linear response in LDA run on calcium ruthenium phosphide (CaRu2P2) (I4/mmm, No. 139) finished: largest Stoner factor = 0.34
linear response in LDA run on A15 trimolybdenum silicide finished: largest Stoner factor = 0.39